DFT results

Calculations on the gas-phase silylation Ta(CH3O)5 + Si2H6 → Ta(CH3O)4(SiH3) + SiH3OCH3 with ωB97M-V//ωB97X-D3(BJ) (remark: not checked against measurements) yield a Δ_rH(298 K) of 35.5 kJ mol⁻¹, a ΔG_rxn (100 °C, 1 bar) of 30.0 kJ mol⁻¹, a ΔG_rxn (200 °C, 1 bar) of 29.0 kJ mol⁻¹, a ΔG_rxn (300 °C, 1 bar) of 28.1 kJ mol⁻¹ and a ΔG_rxn (400 °C, 1 bar) of 27.3 kJ mol⁻¹.
With HSE06 on r2SCAN+rVV10 geometries, we obtain for the 8-formula-unit SrTiO3 perovskite supercell with 4 Ba substituted for Sr (one quasi-random cell, (110) film clamped to the lattice of SrRuO3, space group Ama2) (remark: not checked against measurements; functionals give different space groups; for one orientation of the dopants) a calculated band gap of 3.48 eV.
With rev-vdW-DF2, we obtain for HCO on I-precovered Mo(321) (5.4 I/nm²) (in-plane cell area 1.11 nm²) a d_min(C–Mo), adsorbate C to surface Mo of 2.14 Å, a d_min(O–Mo), adsorbate O to surface Mo of 2.08 Å, a length of the C–H bond in the adsorbed state of 1.10 Å and a length of the C–O bond in the adsorbed state of 1.43 Å.
Calculations on the reaction Ni(CH2CHCH2)(Cp)* → Ni(CH2CCH2)(Cp)* + H* on Ni-terminated δ-Ni2Si(100) (axes b < a < c) precovered with 7.6 H per nm² (in-plane cell area 1.05 nm²) with optB88-vdW//rev-vdW-DF2 (remark: the same calculation in rev-vdW-DF2 missed its lab check on clean surfaces' barriers; the layer rearranges into a higher form than its reference, and a lower one may exist; an adsorbate's ring lies on the surface, and has nearly left its metal; the surface itself rearranges; only an estimate, as no saddle converged) yield a forward activation barrier from the adsorbed reactant of 0.99 eV.
Calculations on an ordered monolayer of the phosphonic acid C10H6F17O3P (R-PO(OH)2 → RPO3H* + ½ H2, R = 1H,1H,2H,2H-perfluorodecyl) on bare Ru(0001) (2.27 molecules per nm², 1 per cell) with rev-vdW-DF2 (remark: this kind of calculation missed its lab check; such changes were mostly too negative) yield a WF shift vs. uncoated substrate of -0.74 eV.
With r²SCAN, we obtain for K on Si's site in Si2CN4 (Aea2) (remark: the spin is unsure) a μ_K in the PAW sphere at defect charge state q = -1 of 0.00 Bohr magnetons and a μ_K in the PAW sphere at defect charge state q = -2 of 0.00 Bohr magnetons.
Calculations on the recoil ejection of AlF from the surface of fluorinated α-Al2O3(0001), with 15.3 bridging F per nm², then modified (O replaced by 2 F: 2.9 per nm²) (kick along the outward normal to the group AlF as a whole, which has 5 Al-F bonds to the surface and whose Al lies 1.35 Å below the highest atom, 1.37 nm² cell at 0 K, one trajectory after a recoil of 6.767 eV, the departing fragment being the kicked atoms with any ligands that hung on them, less any that have broken away) with r2SCAN molecular dynamics (remark: may be off, as the trajectory didn't conserve energy well) yield a spin moment integrated in the departing fragment's atomic spheres at 9.86 fs of 0.00 Bohr magnetons, a spin moment integrated in the departing fragment's atomic spheres at 23.16 fs of 0.00 Bohr magnetons, a spin moment integrated in the departing fragment's atomic spheres at 38.45 fs of 0.00 Bohr magnetons, a spin moment integrated in the departing fragment's atomic spheres at 65.38 fs of 0.00 Bohr magnetons, a spin moment integrated in the departing fragment's atomic spheres at 101.28 fs of 0.00 Bohr magnetons and a spin moment integrated in the departing fragment's atomic spheres at 128.28 fs of 0.00 Bohr magnetons.
With rev-vdW-DF2, we obtain for an ordered monolayer of the phosphonic acid C12H27O3P (R-PO(OH)2 → RPO3H* + H*, R = dodecyl, H* on a surface anion) on clean hexagonal La2O3(0001) slab (2-molecule cell, 2.99 molecules/nm²) (remark: not checked against measurements; protons moved, so the layer isn't quite the equation's product; includes a rearrangement of the surface) a reaction energy per molecule relative to the uncoated surface and gas-phase molecules (negative = favorable) of -4.45 eV and a reaction energy per unit area relative to the uncoated surface and gas-phase molecules (negative = favorable) of -13.3 eV/nm².
With rev-vdW-DF2, we obtain for SiHI2 on NiSi(111) (Ni/Si termination) precovered by 1,4-diisopropyl-1,4-diazabutadiene at 0.6 per nm² (1.54 nm² cell, iPr-dad: 1,4-diisopropyl-1,4-diazabutadiene) (remark: this method missed its lab check on clean surfaces; an adsorbed state may be short-lived; the clean surface's cell may differ in width) a shift in adsorption energy vs. the clean surface (positive if weaker) of 0.01 eV.
With DD-PBE0 on HSE06 geometries, we obtain for a nearest-neighbor Sc_Mg–H_i pair in MgO (magnesium oxide) (charge +1, spin 1/2, about C3v symmetry, nucleus: Mg with 6 O at 2.06 to 2.14 Å, 3.62 Å from the atom with the most spin, mean of 6 alike) (remark: this charge is never the stable one; the isotropic part lacks core polarization) an A_iso(²⁵Mg) of -0.62 MHz and a ²⁵Mg axial hyperfine parameter b (A∥ = a + 2b) of -0.14 MHz.
With r2SCAN+rVV10, we obtain for V_O near the interface of m-HfO2 (001) over amorphous SiO2 (2.2 Å into the amorphous SiO2 from interface 1, total charge 0, reaction: among the atoms of Si-Si + HCl, a step that breaks Si-Si and Cl-H and forms Hf-Cl, Hf-O, Si-Cl, Si-O and Si-H) (remark: one path at one site in one model; not checked against measurements) a relative energy of the initial state (zero: separated neutral site and HCl gas molecule) of -0.51 eV and an energy change from the isolated neutral site and gaseous HCl to the final state of -2.73 eV.
Calculations on the etch step (*N)2SiF2 + SF4(g) → (*N)SiF3 + *N(SF3) (SF4 breaking the Si-N back bond; once the site has reacted with 1 HF; the site also has a dative bond to *NH2) on β-Si3N4(0001) slab capped with 6.0 NH2/nm² and 6.0 NH/nm² (simulation cell of 1.50 nm²) with RPBE//r2SCAN+rVV10 (remark: not checked against measurements) yield an E_ads of the reactant (negative if bound) of -0.03 eV and an energy of the product state with respect to the non-interacting reactants of 1.97 eV.
Calculations on Mo((CH3)3CN)2(NH3)* → Mo((CH3)3CN)2* + NH3* on Mo/N-terminated β-Mo2N(001) with harmonic transition-state theory on RPBE//rev-vdW-DF2 (remark: the program warned about an electronic state) yield a log10 k_fwd (s⁻¹) at 200 °C of 11.1, a log10 k_fwd (s⁻¹) at 300 °C of 11.6, a log10 k_fwd (s⁻¹) at 400 °C of 12.0 and a log10(k_rev/s⁻¹) at 300 °C, per site at unit coverages of 5.9.
Calculations on the fluorine-on-oxygen substitutional defect in amorphous indium-gallium-zinc oxide (In:Ga:Zn molar ratio of 2:1:2) (E_F at the CBM, chemical potentials referenced to ½F2 and ½O2) with DD-PBE0 (remark: a learned potential made the glass; not checked against measurements; some sites trap no further electrons) yield a site-to-site standard deviation of the formation energy in charge state +1 of 0.38 eV.
With RPBE ΔSCF on r2SCAN+rVV10 geometries, we obtain for a C atom (in C2H6N; bonded to 3 H and N; one of 2 alike) of reacted ZrCp(NMe2)3 (split into C9H17N2Zr (on Ir) and C2H6N (on Ir)) on adsorbate-free Ir(111) (adsorbed at an areal density of 0.98/nm²) (remark: not checked against measurements; other products may be lower) a C 1s XPS chemical shift vs. C bonded to 3 H and N in gas-phase CpZr[N(CH3)2]3 (adsorbate-free surface work function added) of -0.32 eV.
With r2SCAN on HSE06 geometries, we obtain for a nearest-neighbor La_Hf–N_O pair in HfZrO4 (HZO) (Pc, monoclinic) (polar orthorhombic phase, Hf and Zr in alternate (001) planes, charge +1, spin 1/2, on the O site with 2 Hf and 2 Zr at a mean 2.19 Å, about C1 symmetry, nucleus: Zr with 7 O at 2.00 to 2.38 Å and 1 N at 2.15 Å, 2.15 Å from the atom with the most spin) (remark: this charge is never the stable one) a ⁹¹Zr nuclear quadrupole coupling constant (NQCC) of 50.0 MHz and a Voronoi spin population of the atom of -0.007 electrons.
Calculations on gaseous GaH2(hmds)⁻ (doublet, anion of: (bis(trimethylsilyl)amido)dihydridogallium) with ωB97X-D3(BJ) yield a charge on the Ga atom from Hirshfeld population analysis (HPA) of 0.01 e, a net Hirshfeld charge on each monatomic H ligand of the central Ga of -0.20 e, a q_Hirsh(N(SiMe₃)₂) of -0.63 e, an unpaired spin population on gallium from Hirshfeld analysis of 0.73, a Hirshfeld spin population ρ_spin of each single-atom H substituent on the central Ga of 0.07 and a Hirshfeld spin population on the bis(trimethylsilyl)amido ligand of 0.15.
With HISS, we obtain for an O vacancy near the interface of amorphous HfO2 on amorphous Al2O3 (1.9 Å into the amorphous HfO2 from interface 1) (remark: one site in one model; shallow levels aren't counted; the defect moves or rebonds away from this site; a lower structure may be missing) a stable charge state at the VBM of amorphous HfO2 of 2 e and a stable charge state at the CBM of amorphous HfO2 of -2 e.
With LDA, we obtain for TiO2 in the rutile structure with B on 1 of the Ti sites and H on 1 of the interstitial sites in 16 formula units (lowest-energy configuration in the search, zero-stress geometry, symmetry P1, a ≤ b along the parent rutile axes) (remark: not checked against measurements; the rutile cell can't hold a distortion that may lower it; the cell is polar, so this may be a frozen ferroelectric's response; undoped rutile TiO2 comes out much too soft; includes local shifts around the defects) an ionic dipole moment per unit volume from formal charges of 20.2 μC/cm².
With HSE, we obtain for Li on Al's site next to Ti on Al's site in wurtzite AlN (P63mc) (charge 0, spin 1/2, about Cs symmetry, nucleus: N with 4 Al at 1.89 to 1.90 Å, 2.89 Å from the atom with the most spin) a ¹⁴N principal hyperfine coupling constant (smallest in magnitude) of 1.06 MHz, an intermediate-magnitude principal value of the ¹⁴N hyperfine tensor of 1.11 MHz, a principal ¹⁴N hyperfine coupling constant of largest magnitude of 8.62 MHz and a core-polarization contribution to the ¹⁴N isotropic hyperfine coupling constant of -2.33 MHz.
Calculations on an ordered monolayer of the carboxylic acid C7H6O2 (R-COOH → RCOO* + ½ H2, R = phenyl) on bare Re(0001) substrate with rev-vdW-DF2 (remark: this kind of calculation missed its lab check; at one density or more, a ring has leant over, and binds through its carbons) yield an optimal packing density among 3.81, 4.36 and 5.08 (lowest energy per molecule) of 3.81 molecules/nm².
With LAK on r2SCAN geometries, we obtain for an O atom (bonded to 4 Zn; 3.24 Å from the defect) at an O vacancy (charge +2; the missing O was bonded to 1 Ga and 3 Zn; nearest metals Zn at 2.2 Å, Zn at 2.4 Å, Zn at 2.8 Å, Ga at 2.9 Å and Ga at 3.1 Å) in amorphous Ga-Zn oxide (Ga:Zn = 1:5) (remark: such values missed their lab check; a learned potential made the glass; includes a lasting rearrangement of the glass) a C_Q(¹⁷O) of 1.65 MHz.
With r²SCAN, we obtain for an ordered alloy with Ga on 1 of 16 Ge sites in Ge (Fd-3m) (neutral Ge15Ga cell of symmetry R3m, in tension along [111], other stresses relaxed) a d(Ge–Ge) (most elongated Ge–Ge bond, tensile strain ε = 12.5%) of 2.712 Å, a d(Ge–Ge) (most elongated Ge–Ge bond, tensile strain ε = 15%) of 2.779 Å, a d(Ge–Ge) (most elongated Ge–Ge bond, tensile strain ε = 17.5%) of 2.860 Å, a d(Ge–Ge) (most elongated Ge–Ge bond, tensile strain ε = 18.6%) of 2.904 Å, a d(Ge–Ge) (most elongated Ge–Ge bond, tensile strain ε = 20%) of 2.953 Å and a d(Ge–Ge) (most elongated Ge–Ge bond, tensile strain ε = 22.5%) of 3.054 Å.
With r2SCAN+rVV10, we obtain for a shorted capacitor of wurtzite Zn0.67Mg0.33O (0001) between Rh-ended RhAl(001) electrodes (8 cation planes thick, ordered alloy with zigzag chains of the rarer cation, CsCl-type RhAl strained to fit the film, abrupt single-domain model, at the interface that the polarization points toward) (remark: not checked against measurements; the electrode is strained by up to 5.8%) a number of contacts per unit area between film Zn and electrode Rh atoms of 22.0 per nm², a shortest contact distance between film Zn and electrode Rh atoms of 2.59 Å, a ⟨d⟩ of Zn(film)–Rh(electrode) contacts of 2.77 Å, a number of contacts per unit area between film Mg and electrode Rh atoms of 9.8 per nm², a shortest contact distance between film Mg and electrode Rh atoms of 2.76 Å and a ⟨d⟩ of Mg(film)–Rh(electrode) contacts of 2.88 Å.